Simulation summary

| Crystal | Symmetry | Theory | Average distance between F and its 4 nearest neighbours [angstrom] |
|---|---|---|---|
| La4N3F3 | P2/m | GGA-PBEsol | 2.656 |